Calculated properties

ωB97M-V/SMD//B3LYP-D4 run on aqueous oxidation of the Si-Sb bond of SiH2(OH)-SbH2 (a cluster model of antimony-doped silicon) by peracetic acid, stepwise oxidative pathway, 1 M etchant, 3 added explicit waters (remark: this method missed its lab check) finished: log10 of the Eyring rate constant per bond (s⁻¹) at 25 °C and 1 M etchant = -2.3, log k_2 (Eyring, per bond, k_2 in M⁻¹ s⁻¹, 25 °C, infinite dilution) = -2.3
PBE0-D3(BJ)/SMD//B3LYP-D4 run on the aqueous cleavage of the Si-O bond of Si(OH)F2-OSiH3 (a cluster model of SiO2) by H3PO4, 2 further explicit waters, etchant at 1 mol/L, associative path (remark: this method missed its lab check; the change with temperature is unreliable) finished: log10 of the Eyring rate constant per bond (s⁻¹) at 80 °C and 1 M etchant = 4.5, log10 of the Eyring rate constant per bond (s⁻¹) at 160 °C and 1 M etchant = 4.4
PBE0-D3(BJ)/SMD//B3LYP-D4 run on Zr-N cleavage by aqueous OH⁻ etchant on surface-oxidized Zr nitride (surface cluster model ZrF₃-NH₂), hydrolysis reaction, 3 additional explicit waters, etchant concentration 1 mol/L (remark: this method missed its lab check; the change with temperature is unreliable; the metal has fewer neighbors than in many solids, so may react far more easily than its film; the metal may hold too few waters; ωB97M-V's barriers on metals are below measured ones) finished: log10 of the Eyring rate constant per bond (s⁻¹) at 80 °C and 1 M etchant = 6.2
PBE0-D3(BJ)/SMD//B3LYP-D4 run on aqueous ClO⁻ oxidation of the corner SiF-Si bond on an H-terminated Si10 cage representing Si(111), stepwise oxidative pathway, 1 M etchant, 3 added explicit waters (remark: this method missed its lab check; the change with temperature is unreliable; the vibrations don't confirm a saddle; only the oxidant's O transfer was searched, and its Cl transfer may be much faster) finished: log10 of the Eyring rate constant per bond (s⁻¹) at 80 °C and 1 M etchant = 4.5
PBE0-D3(BJ)/SMD//B3LYP-D4 run on Si-Si bond cleavage in SiH₂(SiH₃)-SiH₃ (a cluster model of silicon) by HF in aqueous solution, etchant 1 mol dm⁻³, 1 additional explicit solvent water, associative mechanism (remark: this method missed its lab check; the change with temperature is unreliable) finished: log10 of the Eyring rate constant per bond (s⁻¹) at 80 °C and 1 M etchant = -11.2
ωB97M-V/C-PCM//B3LYP-D4 run on aqueous cleavage of the Si-Si bond of Si(OSiH3)(SiH3)(OH)-SiH3 (a cluster model of silicon with oxygen) by F⁻, 3 additional explicit water molecules, 1 M etchant, associative mechanism (remark: this method missed its lab check; the change with temperature is unreliable) finished: log10 of the Eyring rate constant per bond (s⁻¹) at 80 °C and 1 M etchant = 6.5
PBE0-D3(BJ)/SMD//B3LYP-D4 run on aqueous reaction Zr(OSiH₃)₂(OH)-OSiH₃ + F⁻ (Zr–O cleavage, Zr silicate cluster model), plus 3 explicit H2O, etchant conc. 1 M, route beginning with attachment of the incoming group to the metal (remark: this method missed its lab check; the change with temperature is unreliable; the metal has fewer neighbors than in many solids, so may react far more easily than its film; the metal may hold too few waters; ωB97M-V's barriers on metals are below measured ones; forms with a further bridge, which can be much lower, were left out) finished: log10 of the Eyring rate constant per bond (s⁻¹) at 80 °C and 1 M etchant = 5.7
r²SCAN-D4/SMD//B3LYP-D4 run on aqueous cleavage of the Si-As bond of SiH2(OH)-AsH2 (a cluster model of arsenic-doped silicon) by OH⁻ with N(CH3)4⁺, reactants plus 3 explicit H2O, preformed etchant complex conc. 1 M, associative mechanism (remark: this method missed its lab check; the change with temperature is unreliable) finished: log₁₀(k_TST/s⁻¹) per bond (80 °C, [preassociated etchant] = 1 M) = 4.3
LC-ωPBE-D3(BJ)/SMD//B3LYP-D4 run on aqueous cleavage of the Si-O bond of the silicon oxynitride cluster model Si(NH₂)₃-OSiH₃ by OH⁻ with N(CH₃)₄⁺, reactants plus 3 explicit H2O, preformed etchant complex conc. 1 M, associative mechanism (remark: this method missed its lab check; the change with temperature is unreliable) finished: log₁₀(k_TST/s⁻¹) per bond (80 °C, [preassociated etchant] = 1 M) = 2.3
ωB97M-V/C-PCM//B3LYP-D4 run on H₃O⁺-assisted cleavage of the Ti–O bond by HF in water for the Ti(OH)F₂-OTi(OH)₃ cluster model of TiO₂, with 3 extra waters treated explicitly, 1 mol L⁻¹ preassembled etchant, metal first coordinates the incoming group (remark: this method missed its lab check; the change with temperature is unreliable; the metal has fewer neighbors than in many solids, so may react far more easily than its film; the metal may hold too few waters; ωB97M-V's barriers on metals are below measured ones; forms with a further bridge, which can be much lower, were left out) finished: log₁₀(k_TST/s⁻¹) per bond (80 °C, [preassociated etchant] = 1 M) = 3.4
r²SCAN-D4/SMD//B3LYP-D4 run on acid hydrolysis of the Si–N bond in the silicon nitride cluster model Si(NH₂)₃-NH₂ by H₃O⁺ in aqueous solution, no further explicit waters, etchant at 1 mol/L, associative path (remark: this method missed its lab check; the change with temperature is unreliable; with so few waters the barrier may be far off; ωB97M-V's Si-N barriers are far below those from measured etch rates) finished: log10 of the Eyring rate constant per bond (s⁻¹) at 80 °C and 1 M etchant = 4.6, log10 of the Eyring rate constant per bond (s⁻¹) at 160 °C and 1 M etchant = 5.8
ωB97M-V/C-PCM//B3LYP-D4 run on oxidation of the In–As bond in the InAs cluster model In(OH)₂(H₂O)-AsH₂ by H₂O₂ in aqueous solution, stepwise oxidative pathway, 1 M etchant, 2 added explicit waters (remark: this method missed its lab check; the change with temperature is unreliable; probably too high, as this functional overestimates saddles with a long O-O bond; the metal has fewer neighbors than in many solids, so may react far more easily than its film; the metal may hold too few waters; ωB97M-V's barriers on metals are below measured ones) finished: log10 of the Eyring rate constant per bond (s⁻¹) at 80 °C and 1 M etchant = -5.1
ωB97M-V/C-PCM//B3LYP-D4 run on reaction in water of the H₂PO₄⁻ anion with the silicon nitride model compound Si(NH₂)(OH)₂-NH₂ to break the Si–N bond, 3 additional explicit water molecules, 1 M etchant, associative mechanism (remark: this method missed its lab check; the change with temperature is unreliable; ωB97M-V's Si-N barriers are far below those from measured etch rates) finished: log10 of the Eyring rate constant per bond (s⁻¹) at 80 °C and 1 M etchant = 5.4, log10 of the Eyring rate constant per bond (s⁻¹) at 160 °C and 1 M etchant = 4.8
ωB97M-V/C-PCM//B3LYP-D4 run on Si–O bond cleavage by HF in the low-k organosilicate cluster model Si(CH₃)(OH)₂-OSiH₃ in aqueous solution, no further explicit waters, etchant at 1 mol/L, associative path (remark: this method missed its lab check; the change with temperature is unreliable) finished: log10 of the Eyring rate constant per bond (s⁻¹) at 80 °C and 1 M etchant = -3.2
r²SCAN-D4/SMD//B3LYP-D4 run on Ge-H bond breaking of GeH₂(GeH₃)-H, modeling germanium, by water with the help of NH₃ in aqueous medium, adduct-free direct pathway, 1 M etchant, 3 added explicit waters (remark: this method missed its lab check; the change with temperature is unreliable; ωB97M-V's barriers for Ge and SiGe are far above those from measured etch rates) finished: log10 of the Eyring rate constant per bond (s⁻¹) at 80 °C and 1 M etchant = -7.9
LC-ωPBE-D3(BJ)/SMD//B3LYP-D4 run on the aqueous cleavage of the Si-Br bond of Si(SiH3)3-Br (a cluster model of silicon after a halogen's etch) by water (helped by H3PO4), 3 further explicit waters, etchant at 1 mol/L, associative path (remark: this method missed its lab check; the change with temperature is unreliable; another of the molecules may react from a side branch more easily; rough, as its top isn't a saddle) finished: log10 of the Eyring rate constant per bond (s⁻¹) at 80 °C and 1 M etchant = 6.1
LC-ωPBE-D3(BJ)/SMD//B3LYP-D4 run on the aqueous cleavage of the Si-O bond of Si(OH)3-OB(OH)3⁻ (a cluster model of borosilicate glass) by H2PO4⁻, 3 further explicit waters, etchant at 1 mol/L, associative path (remark: this method missed its lab check; the change with temperature is unreliable; continuum solvation is poor at so high a charge) finished: log10 of the Eyring rate constant per bond (s⁻¹) at 80 °C and 1 M etchant = 4.4, log10 of the Eyring rate constant per bond (s⁻¹) at 160 °C and 1 M etchant = 3.9
ωB97M-V/C-PCM//B3LYP-D4 run on the aqueous cleavage of the Si-N bond of SiF3-NHSiH3 (a cluster model of silicon nitride) by HF, 1 further explicit water, etchant at 1 mol/L, associative path (remark: this method missed its lab check; the change with temperature is unreliable; rough, as its top isn't a saddle; ωB97M-V's Si-N barriers are far below those from measured etch rates) finished: log10 of the Eyring rate constant per bond (s⁻¹) at 80 °C and 1 M etchant = 2.0
ωB97M-V/C-PCM//B3LYP-D4 run on the aqueous cleavage of the Si-O bond of SiF3-OSi(OH)3 (a cluster model of SiO2) by water, no further explicit waters, etchant at 1 mol/L, associative path (remark: this method missed its lab check; the change with temperature is unreliable) finished: log10 of the per-bond transition state theory rate in s⁻¹ at 80 °C in pure H2O = -5.3, log10 of the per-bond transition state theory rate in s⁻¹ at 160 °C in pure H2O = -2.8
PBE0-D3(BJ)/SMD//B3LYP-D4 run on scission of the Sn-O linkage in Sn(OH)₃-OGa(OH)₂(H₂O), a cluster model for an oxide containing In, Ga, Zn or Sn such as IGZO or ITO, by HF in water, plus 3 explicit H2O, etchant conc. 1 M, route beginning with attachment of the incoming group to the metal (remark: this method missed its lab check; the metal has fewer neighbors than in many solids, so may react far more easily than its film; the metal may hold too few waters; ωB97M-V's barriers on metals are below measured ones; forms with a further bridge, which can be much lower, were left out) finished: log10 of the Eyring rate constant per bond (s⁻¹) at 25 °C and 1 M etchant = 4.6
PBE0-D3(BJ)/SMD//B3LYP-D4 run on the aqueous cleavage of the Ge-Si bond of Ge(SiH3)3-SiH3 (a cluster model of SiGe) by HF with H3O⁺, 3 further explicit waters, etchant at 1 mol/L, its parts already together, direct path with no adduct (remark: this method missed its lab check; the change with temperature is unreliable; a lower path may exist; ωB97M-V's barriers for Ge and SiGe are far above those from measured etch rates) finished: log₁₀(k_TST/s⁻¹) per bond (80 °C, [preassociated etchant] = 1 M) = -18.2
r²SCAN-D4/SMD//B3LYP-D4 run on aqueous cleavage of the Si-O bond of Si(OSi(OH)3)2F-OSi(OH)3 (a cluster model of SiO2) by OH⁻, 3 additional explicit water molecules, 1 M etchant, associative mechanism (remark: this method missed its lab check; rough, as its top isn't a saddle) finished: log10 of the Eyring rate constant per bond (s⁻¹) at 25 °C and 1 M etchant = 2.2
ωB97M-V/C-PCM//B3LYP-D4 run on acid hydrolysis of the Si–F bond in Si(SiH₃)₃–F (a cluster model of halogen-etched silicon) by H₃O⁺ in aqueous solution, adduct-free direct pathway, 1 M etchant, 6 added explicit waters (remark: this method missed its lab check; the change with temperature is unreliable; probably too high, as the hydronium must stay beside the bond) finished: log10 of the Eyring rate constant per bond (s⁻¹) at 80 °C and 1 M etchant = 0.2, log10 of the Eyring rate constant per bond (s⁻¹) at 160 °C and 1 M etchant = 0.9
r²SCAN-D4/SMD//B3LYP-D4 run on aqueous-phase W–O bond scission in the WO₃ cluster model WO₂(OH)-OWO₂OH by HO₂⁻ without O–O cleavage in the anion, plus 3 explicit H2O, etchant conc. 1 M, route beginning with attachment of the incoming group to the metal (remark: this method missed its lab check; the change with temperature is unreliable; the metal has fewer neighbors than in many solids, so may react far more easily than its film; the metal may hold too few waters; ωB97M-V's barriers on metals are below measured ones; forms with a further bridge, which can be much lower, were left out) finished: log10 of the Eyring rate constant per bond (s⁻¹) at 80 °C and 1 M etchant = 7.0
r²SCAN-D4/SMD//B3LYP-D4 run on Ge–O bond cleavage in Ge(OH)₃-OSiH₃, a cluster model of oxidized SiGe, via acidic hydrolysis with H₃O⁺ in aqueous solution, etchant 1 mol dm⁻³, 1 additional explicit solvent water, associative mechanism (remark: this method missed its lab check; the change with temperature is unreliable; with so few waters the barrier may be far off) finished: log10 of the Eyring rate constant per bond (s⁻¹) at 80 °C and 1 M etchant = 2.9, log10 of the Eyring rate constant per bond (s⁻¹) at 160 °C and 1 M etchant = 3.2
PBE0-D3(BJ)/SMD//B3LYP-D4 run on the aqueous cleavage of the Si-O bond of Si(OH)3-OSi(OH)3 (a cluster model of SiO2) by water, 6 further explicit waters, in pure water, associative path (remark: this method missed its lab check; the change with temperature is unreliable) finished: log10 of the per-bond transition state theory rate in s⁻¹ at 80 °C in pure H2O = 0.7, log10 of the per-bond transition state theory rate in s⁻¹ at 160 °C in pure H2O = 1.8
r²SCAN-D4/SMD//B3LYP-D4 run on the aqueous cleavage of the Si-O bond of SiF3-OHf(OH)3 (a cluster model of a silicate of Hf) by water (helped by H3PO4), 3 further explicit waters, etchant at 1 mol/L, associative path (remark: this method missed its lab check; the change with temperature is unreliable; the metal has fewer neighbors than in many solids, so may react far more easily than its film; the metal may hold too few waters; forms with a further bridge, which can be much lower, were left out) finished: log10 of the Eyring rate constant per bond (s⁻¹) at 80 °C and 1 M etchant = 5.7, log10 of the Eyring rate constant per bond (s⁻¹) at 160 °C and 1 M etchant = 6.8
ωB97M-V/C-PCM//B3LYP-D4 run on aqueous-phase rupture of the Si–O linkage by HF in aluminum silicate modeled as the cluster SiF₃-OAl(OH)₂(H₂O), 3 additional explicit water molecules, 1 M etchant, associative mechanism (remark: this method missed its lab check; the change with temperature is unreliable; the metal has fewer neighbors than in many solids, so may react far more easily than its film; the metal may hold too few waters; forms with a further bridge, which can be much lower, were left out) finished: log10 of the Eyring rate constant per bond (s⁻¹) at 80 °C and 1 M etchant = 6.6
DLPNO-CCSD(T)/CBS//B3LYP-D4 plus ωB97M-V/SMD solvation run on the aqueous cleavage of the Si-C bond of Si(CH3)(OH)2-CH3 (a cluster model of a low-k organosilicate) by acid hydrolysis with H3O⁺, 3 further explicit waters, etchant at 1 mol/L, dissociative path (remark: this method missed its lab check; the change with temperature is unreliable; probably too high, as the hydronium must stay beside the bond) finished: log10 of the Eyring rate constant per bond (s⁻¹) at 80 °C and 1 M etchant = -14.1, log10 of the Eyring rate constant per bond (s⁻¹) at 160 °C and 1 M etchant = -10.9
LC-ωPBE-D3(BJ)/SMD//B3LYP-D4 run on the aqueous cleavage of the Si-O bond of Si(CH3)2-O in the ring Si(CH3)2O(SiH2O) (a cluster model of a low-k organosilicate) by OH⁻, 3 further explicit waters, etchant at 1 mol/L, direct path with no adduct (remark: this method missed its lab check; the change with temperature is unreliable) finished: log10 of the Eyring rate constant per bond (s⁻¹) at 80 °C and 1 M etchant = 5.2
LC-ωPBE-D3(BJ)/SMD//B3LYP-D4 run on the aqueous oxidation of the Si-Si bond of Si(SiH3)2F-SiH3 (a cluster model of silicon) by peracetic acid with HF, 3 further explicit waters, etchant at 1 mol/L, its parts already together, multistep oxidation (remark: this method missed its lab check; the change with temperature is unreliable) finished: log₁₀(k_TST/s⁻¹) per bond (80 °C, [preassociated etchant] = 1 M) = -3.5
r²SCAN-D4/SMD//B3LYP-D4 run on breaking of the Si–O bond in the SiO₂ model compound Si(OSiH₃)₂F-OSiH₃ by ethanoic acid under aqueous conditions, 3 additional explicit water molecules, 1 M etchant, associative mechanism (remark: this method missed its lab check; the change with temperature is unreliable) finished: log10 of the Eyring rate constant per bond (s⁻¹) at 80 °C and 1 M etchant = -0.4